Simulation summary

PbSiGe2 (P3m1), +3% biaxial strain in the (0001) plane; PBEsol; lattice strain perpendicular to the (0001) planes: -1.486 %
ordered W$_{0.5}$Mo$_{0.5}$N (#156), ε$_{biax}$ = +1.2% in the (0001) plane; PBE; lattice strain perpendicular to the (0001) planes: -0.912 %
Co$_{3}$RhSi$_{4}$ (#146), ε$_{biax}$ = +2.4% in the (0001) plane; PBE; lattice strain perpendicular to the (0001) planes: -1.743 %
GaInO$_{4}$Zn (#160), ε$_{biax}$ = -2% in the (0001) plane; PBE; lattice strain perpendicular to the (0001) planes: 1.851 %
SiGe (R-3m), +0.75% biaxial strain in the (0001) plane; PBEsol; lattice strain perpendicular to the (0001) planes: -0.312 %
CdZnTe2 (P3m1), +2% biaxial strain in the (0001) plane; r²SCAN; lattice strain perpendicular to the (0001) planes: -1.181 %
GaGe$_{2}$InTe$_{5}$ (#156), ε$_{biax}$ = +2.25% in the (0001) plane; rev-vdW-DF2; lattice strain perpendicular to the (0001) planes: -2.828 %
AgAl (#187), ε$_{biax}$ = -0.8% in the (0001) plane; LDA; lattice strain perpendicular to the (0001) planes: 0.657 %
ordered In$_{0.5}$Al$_{0.5}$N (#156), ε$_{biax}$ = +1.6% in the (0001) plane; PBEsol; lattice strain perpendicular to the (0001) planes: -0.945 %
C$_{2}$SiTi (#186), ε$_{biax}$ = -2% in the (0001) plane; PBEsol; lattice strain perpendicular to the (0001) planes: 1.974 %
ordered Sc$_{0.6}$In$_{0.4}$N (#166), ε$_{biax}$ = +1.2% in the (0001) plane; PBEsol; lattice strain perpendicular to the (0001) planes: -0.654 %
Ga$_{3}$InSe$_{3}$Te (#156), ε$_{biax}$ = +3% in the (0001) plane; PBE+D3(BJ); lattice strain perpendicular to the (0001) planes: -2.442 %
WS2 (P63/mmc), -0.8% biaxial strain in the (0001) plane; PBE+D3(BJ); lattice strain perpendicular to the (0001) planes: 0.265 %
Mo$_{2}$SeTe$_{7}$W$_{2}$ (#156), ε$_{biax}$ = -3% in the (0001) plane; rev-vdW-DF2; lattice strain perpendicular to the (0001) planes: 1.535 %
C$_{5}$GeSi$_{4}$Sn$_{2}$ (#156), ε$_{biax}$ = -1% in the (0001) plane; rev-vdW-DF2; lattice strain perpendicular to the (0001) planes: 0.169 %
MoRh (#166), ε$_{biax}$ = -1% in the (0001) plane; PBEsol; lattice strain perpendicular to the (0001) planes: 0.581 %
Ce$_{3}$Cl$_{3}$O$_{6}$Ta (#176), ε$_{biax}$ = +1.6% in the (0001) plane; PBEsol; lattice strain perpendicular to the (0001) planes: -0.688 %
WNb3S7Se (P3m1), -0.5% biaxial strain in the (0001) plane; PBE+D3(BJ); lattice strain perpendicular to the (0001) planes: 0.159 %
HfS$_{2}$Se$_{2}$Zr (#164), ε$_{biax}$ = +2% in the (0001) plane; PBE+D3(BJ); lattice strain perpendicular to the (0001) planes: -0.855 %
Ca$_{6}$MgTl (#166), ε$_{biax}$ = -1.5% in the (0001) plane; r²SCAN; lattice strain perpendicular to the (0001) planes: 0.434 %
AlB$_{5}$N$_{6}$ (#189), ε$_{biax}$ = +1.5% in the (0001) plane; PBE+D3(BJ); lattice strain perpendicular to the (0001) planes: 0.010 %
1T-PtSe2 (P-3m1), -3% biaxial strain in the (0001) plane; PBE+D3(BJ); lattice strain perpendicular to the (0001) planes: 4.596 %
Pt$_{2}$S$_{7}$SeSn$_{2}$ (#156), ε$_{biax}$ = -2.25% in the (0001) plane; PBE+D3(BJ); lattice strain perpendicular to the (0001) planes: 3.177 %
ordered W$_{0.375}$Mo$_{0.625}$N (#164), ε$_{biax}$ = -2% in the (0001) plane; r²SCAN; lattice strain perpendicular to the (0001) planes: 1.120 %